Calculated properties

Crystal, Space group, System, Method, ρ(300 K) [micro-ohm cm]
cubic Sc6Ga2N, Fm-3m, under biaxial strain of +1% in the (001) plane, r²SCAN, 77.9